1. Ge2 Mn1 O6 Zn1 in #146: DFT-HSE06 maximum atomic magnetic moment μ_max 4.17 μ_B, μ0M 0.00 T, ferromagnetic stabilization energy relative to the lowest competing magnetic order -2 meV per magnetic atom
2. Hf1 Mn2 S6 in #164: r2SCAN+rVV10 (remark: the magnetic order is undecided) maximum atomic magnetic moment μ_max 3.13 μ_B, μ0M 0.40 T, ferromagnetic stabilization energy relative to the lowest competing magnetic order 0.0 meV per magnetic atom
3. Ba1 O15 V10 in #64: r2SCAN+U (remark: the magnetic order is undecided) maximum atomic magnetic moment μ_max 1.75 μ_B, μ0M 0.00 T, ferromagnetic stabilization energy relative to the lowest competing magnetic order -58 meV per magnetic atom
4. Co3 Ni1 in #194: DFT-r2SCAN maximum atomic magnetic moment μ_max 1.94 μ_B, μ0M 1.67 T, abs((N_↑ − N_↓)/(N_↑ + N_↓)) at EF 48 %, ferromagnetic stabilization energy relative to the lowest competing magnetic order 122 meV per magnetic atom
5. niobium disulphide in #194: r2SCAN+rVV10 maximum atomic magnetic moment μ_max 0.37 μ_B, μ0M 0.00 T, abs((N_↑ − N_↓)/(N_↑ + N_↓)) at EF 0.00 %, ferromagnetic stabilization energy relative to the lowest competing magnetic order -14 meV per magnetic atom
6. Cr11 Ru4 in #136: DFT-r2SCAN maximum atomic magnetic moment μ_max 1.99 μ_B, μ0M 0.00 T, abs((N_↑ − N_↓)/(N_↑ + N_↓)) at EF 0.00 %, ferromagnetic stabilization energy relative to the lowest competing magnetic order -37 meV per magnetic atom
7. Al2 Ce1 Cu3 in #65: DFT-r2SCAN maximum atomic magnetic moment μ_max 0.81 μ_B, μ0M 0.00 T, abs((N_↑ − N_↓)/(N_↑ + N_↓)) at EF 0.00 %, ferromagnetic stabilization energy relative to the lowest competing magnetic order -8 meV per magnetic atom
8. Hf24 Mn1 Si15 in #44: DFT-PBEsol (remark: the magnetic order is undecided) maximum atomic magnetic moment μ_max 1.69 μ_B, μ0M 0.00 T, abs((N_↑ − N_↓)/(N_↑ + N_↓)) at EF 0.00 %, ferromagnetic stabilization energy relative to the lowest competing magnetic order -2 meV per magnetic atom